Simulation summary

According to PBEsol+DMFT, the (100) surface of ScMnSi (P4/nmm) (7.5 Å film) has a largest long-lived d-shell local moment in the paramagnetic state of 2.823 μB and a max. d-shell μ_inst of 3.128 μB. At the PBEsol+DMFT level, CdFe₂O₄ (I4₁/amd) shows a largest long-lived d-shell local moment in the paramagnetic state of 4.733 μB and a max. d-shell μ_inst of 4.758 μB. At the PBEsol+DMFT level, a neutral nickel monovacancy (next to 12 Ni) in CoNi₇ (Fm-3m) (32-atom simulation cell) shows a largest long-lived d-shell local moment in the paramagnetic state of 1.267 μB and a max. d-shell μ_inst of 1.743 μB. At the PBEsol+DMFT level, Ni₃In₂Se₂ shandite shows a largest long-lived d-shell local moment in the paramagnetic state of 0.079 μB and a max. d-shell μ_inst of 0.982 μB. At the PBEsol+DMFT level, neutral antisite scandium on the aluminum sublattice in ScMnAl (Imma) (36-atom simulation cell) shows a largest long-lived d-shell local moment in the paramagnetic state of 1.525 μB and a max. d-shell μ_inst of 2.492 μB. At the PBEsol+DMFT level, magnesium incorporated on the cobalt sublattice in Co₂B (I4/mcm) (sublattice concentration 1/16) shows a largest long-lived d-shell local moment in the paramagnetic state of 0.501 μB and a max. d-shell μ_inst of 1.505 μB. According to PBEsol+DMFT, a neutral Ag interstitial in Ag3VSe4 (P-43m) (32-atom cell) has a largest long-lived d-shell local moment in the paramagnetic state of 0.648 μB and a max. d-shell μ_inst of 1.836 μB. According to PBEsol+DMFT, neutral antisite cobalt on the iridium sublattice in W₆IrCo (Pm-3) (32-atom simulation cell) has a largest long-lived d-shell local moment in the paramagnetic state of 0.567 μB and a max. d-shell μ_inst of 1.554 μB. At the PBEsol+DMFT level, MnAl (Pm-3m) shows a largest long-lived d-shell local moment in the paramagnetic state of 2.494 μB and a max. d-shell μ_inst of 2.920 μB. At the PBEsol+DMFT level, a (001)-oriented NbNiAs surface (Pnma) (3.6-Å-thick slab) shows a largest long-lived d-shell local moment in the paramagnetic state of 0.161 μB, a max. d-shell μ_inst of 1.742 μB and a quasiparticle mass renormalisation of 1.275. According to PBEsol+DMFT, Sr₂MnPt₃Si₄ (C222) has a largest long-lived d-shell local moment in the paramagnetic state of 2.884 μB and a max. d-shell μ_inst of 3.215 μB. At the PBEsol+DMFT level, a (001)-oriented CoSe₂ surface (Fd-3m) (7.2-Å-thick slab) shows a largest long-lived d-shell local moment in the paramagnetic state of 0.251 μB, a max. d-shell μ_inst of 1.449 μB and a quasiparticle mass renormalisation of 1.268.